{"compound": "AuTi4C2Sb", "space_group": "P-6m2", "method": "PET-OMat-S (machine-learned potential)", "elastic constant C44 [GPa]": 59.16, "VRH Poisson's ratio": 0.302, "longitudinal sound velocity v_l (polycrystalline) [km/s]": 5.443, "transverse elastic wave velocity in the polycrystal [km/s]": 2.897, "Debye temperature from elastic wave velocities [K]": 394.4}
{"compound": "GaInMnTe4", "space_group": "I-4", "method": "PBEsol", "remark": "not the ground state", "elastic constant C44 [GPa]": 19.69, "maximum spin magnetic moment on a single atom [Bohr magnetons]": 4.239, "VRH Poisson's ratio": 0.277, "longitudinal sound velocity v_l (polycrystalline) [km/s]": 2.980, "transverse elastic wave velocity in the polycrystal [km/s]": 1.655, "Debye temperature from elastic wave velocities [K]": 173.8}
{"compound": "TiIrBi", "space_group": "F-43m", "method": "r²SCAN", "elastic constant C44 [GPa]": 50.54, "VRH Poisson's ratio": 0.346, "longitudinal sound velocity v_l (polycrystalline) [km/s]": 4.279, "transverse elastic wave velocity in the polycrystal [km/s]": 2.076, "Debye temperature from elastic wave velocities [K]": 253.5}
{"compound": "ZnCd5Se4Te2", "space_group": "P3m1", "method": "PET-OMat-S (machine-learned potential)", "elastic constant C44 [GPa]": 13.49, "VRH Poisson's ratio": 0.340, "longitudinal sound velocity v_l (polycrystalline) [km/s]": 3.363, "transverse elastic wave velocity in the polycrystal [km/s]": 1.656, "Debye temperature from elastic wave velocities [K]": 176.3}
{"compound": "BaTa2S6", "space_group": "P-31m", "method": "LDA", "elastic constant C44 [GPa]": 9.86}
{"compound": "NiZrSi", "space_group": "I4/mmm", "method": "MACE-MPA-0 (machine-learned potential)", "elastic constant C44 [GPa]": 90.31, "VRH Poisson's ratio": 0.256, "longitudinal sound velocity v_l (polycrystalline) [km/s]": 6.721, "transverse elastic wave velocity in the polycrystal [km/s]": 3.849, "Debye temperature from elastic wave velocities [K]": 513.8}
{"compound": "CuGaS2", "space_group": "P63/mmc", "method": "SevenNet-l3i5 (machine-learned potential)", "elastic constant C44 [GPa]": 4.51, "VRH Poisson's ratio": 0.381}
{"compound": "MgYPdCu", "space_group": "F-43m", "method": "LDA", "elastic constant C44 [GPa]": 22.94, "VRH Poisson's ratio": 0.387, "longitudinal sound velocity v_l (polycrystalline) [km/s]": 4.389, "transverse elastic wave velocity in the polycrystal [km/s]": 1.885, "Debye temperature from elastic wave velocities [K]": 244.4}
{"compound": "Lu6TaO12", "space_group": "R-3", "method": "PBEsol", "elastic constant C44 [GPa]": 69.26, "highest Gamma-point phonon wavenumber of the calculated cell [cm^-1]": 763.3, "VRH Poisson's ratio": 0.313, "longitudinal sound velocity v_l (polycrystalline) [km/s]": 5.211, "transverse elastic wave velocity in the polycrystal [km/s]": 2.718, "Debye temperature from elastic wave velocities [K]": 389.3}
{"compound": "In2Au2Ag", "space_group": "P-3m1", "method": "MACE-MPA-0 (machine-learned potential)", "elastic constant C44 [GPa]": 14.04, "VRH Poisson's ratio": 0.408, "longitudinal sound velocity v_l (polycrystalline) [km/s]": 2.705, "transverse elastic wave velocity in the polycrystal [km/s]": 1.067, "Debye temperature from elastic wave velocities [K]": 128.3}
{"compound": "MnPtNi2", "space_group": "P4/mmm", "method": "SevenNet-0 (machine-learned potential)", "elastic constant C44 [GPa]": 63.18, "VRH Poisson's ratio": 0.303, "longitudinal sound velocity v_l (polycrystalline) [km/s]": 4.102, "transverse elastic wave velocity in the polycrystal [km/s]": 2.181, "Debye temperature from elastic wave velocities [K]": 312.6}
{"compound": "Cd3Mg4O7", "space_group": "I4/mmm", "method": "PET-OMAD-S (machine-learned potential)", "elastic constant C44 [GPa]": 64.76, "VRH Poisson's ratio": 0.288, "longitudinal sound velocity v_l (polycrystalline) [km/s]": 6.344, "transverse elastic wave velocity in the polycrystal [km/s]": 3.462, "Debye temperature from elastic wave velocities [K]": 514.2}